{"compound": "Ti2Nb2WRu3", "space_group": "P4mm", "system": "33% unlike-species pairs, P4mm ordering", "method": "HSE12s", "remark": "doubtful: it includes the strain energy of another functional's geometry", "E − E(P4mm order, 17% unlike pairs) [meV atom⁻¹]": -12.96}